First-principles data

compound  symmetry  functional  result
La4Cu2Ag5  #10  r2SCAN  4d-projected electron count per Ag site in the occupied bands 9.7; Ag 4d-band center vs. EF (occupied states) -5.28 eV
Cs4Sn2Te7  #15  r2SCAN+rVV10  5p-projected electron count per Cs site in the occupied bands 6.0; occupied Cs 5p band centre relative to the VBM -8.06 eV; 5s-projected electron count per Sn site in the occupied bands 1.4; occupied Sn 5s band centre relative to the VBM -7.47 eV; 5p-projected electron count per Sn site in the occupied bands 2.3; 5s-projected electron count per Te site in the occupied bands 1.8